Calculations on Mg2Zn3S3Te2 [R3m] with PBEsol yield an average volume per atom of 24.0 Å3/atom.
With PBEsol+D3, we obtain for Ga₂SnBi₂ [I4/mmm, No. 139] a calculated bandgap energy of 0.00 eV.
With evGW@r2SCAN, we obtain for Te₃SeO₈ [Pm, No. 6] a median of the energy distribution of optical transitions of 8.741 eV.
With PBEsol, we obtain for V_O⁰ (next to 2 Hf and 1 Ti) in Hf₂WTiO₈ [C2, No. 5] (36-atom cell) a density of states within about 0.4 eV of the Fermi energy of 0.465 states/eV per atom, a spin polarization near EF of 49.95 %, a net magnetic moment of the simulation cell (spin only) of 4.416 μB and a largest single-site spin moment (m_max) of 0.615 μB.
Calculations on Cs₂CuAuCl₆ [I4/mmm, No. 139] with HSE06 yield a median of the energy distribution of optical transitions of 5.434 eV.
Calculations on Au substituting for Nb (6-fold site) in Nb3B2 [P4/mbm] (1 in 18) with PBEsol yield a density of states within about 0.4 eV of the Fermi energy of 0.380 states/eV per atom.
With HSE06+D3(BJ), we obtain for SbTeCl [P3m1, No. 156] a calculated direct gap Eg,dir of 1.497 eV and a harmonic average of the effective mass of holes over crystal directions of 0.902 m_0.
With r2SCAN, we obtain for the (010) surface of V3W3Cr2 [Immm] (8.5 Å film) a specific surface energy of 3.22 J m⁻².
With SCAN+rVV10, we obtain for ZnTa₂SO₅ [Amm2, No. 38] (close pair) (remark: doubtful: it includes the strain energy of another functional's geometry) an E_int of the pair (< 0 for attraction) of -0.850 eV.
With PBEsol, we obtain for a neutral Al vacancy in NaTl2AlF6 [Fm-3m] (40-atom cell) a net magnetic moment of the simulation cell (spin only) of 1 μB.
Calculations on Mg_Bi in anti-ThCr2Si2-type La₂BiO₂ (20% Mg) with MS0 yield a density of states within about 0.4 eV of the Fermi energy of 0.211 states/eV per atom.
Calculations on a BaNiCu₂(112̄0) slab [R3̄m, No. 166] (6.2 Å film) with BLYP yield a work function Φ of 2.00 eV.
Calculations on Ti3VMoC5 [Cm] with r2SCAN yield a density of 5.896 g cm⁻³, a mean nearest-neighbour distance of 2.109 angstrom, a lattice parameter a of 9.583 angstrom, a lattice parameter b of 4.297 angstrom, a c-axis lattice parameter of 6.768 angstrom and an interaxial angle β in the conventional cell of 134.9 °.
Calculations on As substituting for Se in Ag2ZnGeSe4 [I-4] (1 in 16) with r2SCAN yield a net magnetic moment of the simulation cell (spin only) of 1 μB and a largest single-site spin moment (m_max) of 0.258 μB.
Calculations on Br_O (2-fold site) in MgV₂O₆ [C2/m, No. 12] (1 in 36) with r2SCAN yield a net magnetic moment of the simulation cell (spin only) of 0.998 μB and a largest single-site spin moment (m_max) of 0.881 μB.
With r2SCAN, we obtain for NbWTi₂O₈ [Pmmm, No. 47] a density of states within about 0.4 eV of the Fermi energy of 0.535 states/eV per atom.